When a bilayer with GeI2 on top of BiClTe is calculated with HSE06 with a spin-orbit shift, the calculated bandgap of BiClTe is 1.337 eV and the calculated bandgap of GeI2 is 2.665 eV.
When As on C's site next to Ge on C's site in C (space group Fd-3m) is calculated with hybrid DFT (HSE06), the binding energy Eb for (As_C-Ge_C)• from As_C• + Ge_C× (energy released on pairing) is -2.15 eV.
When a nearest-neighbor P_Ge–Y_Ge pair in alpha-quartz GeO2 (space group P3121) is calculated with hybrid DFT (HSE06) (remark: the host may rearrange around P_Ge–Y_Ge(+2); Y_Ge can rearrange into a lower defect; the host may rearrange around Y_Ge(+1)), the binding energy Eb for (P_Ge-Y_Ge)•• from P_Ge• + Y_Ge• (energy released on pairing) is 0.31 eV.
We ran r²SCAN+rVV10 and r²SCAN on monoclinic P1 Si1 (space group C2/m) and found that its polaron effective mass mp* (holes) is 0.79 m0.
When the amorphous Al0.9Sn0.1O1.55/GaN interface is calculated with DFT (r2SCAN) (remark: a learned potential made the glass), the insulator density is 3.453 g/cm³ and the optical dielectric constant of the insulator is 2.862.
When tetragonal B2 Ir5 Sc2 Ti1 (space group P4/mbm) is calculated with DFT (r2SCAN), the EFG tensor eigenvalue Vzz for B is -0.25 ×10²¹ V/m², the boron electric field gradient (EFG) asymmetry parameter is 0.18, the magnitude of the B quadrupole coupling constant is 0.247 MHz and the highest nuclear quadrupole resonance frequency of boron is 0.124 MHz.
When electron transport in rhombohedral Ba1 Nb2 O11 P2 (space group R-3c) is calculated with r²SCAN with spin–orbit coupling, the Seebeck coefficient S at T = 300 K and doping concentration 1e+18 cm⁻³ is -742 uV/K, the Seebeck coefficient S at T = 300 K and doping concentration 1e+19 cm⁻³ is -545 uV/K, the Seebeck coefficient S at T = 300 K and doping concentration 1e+20 cm⁻³ is -352 uV/K and the Seebeck coefficient S at T = 300 K and doping concentration 1e+21 cm⁻³ is -177 uV/K.
When triclinic Fe1 La1 O4 (space group P-1) is calculated with r²SCAN with spin–orbit coupling, the magneto-crystalline anisotropy energy density K_MCA is 0.65 MJ/m³ and the E_MAE is 0.32 meV per magnetic atom.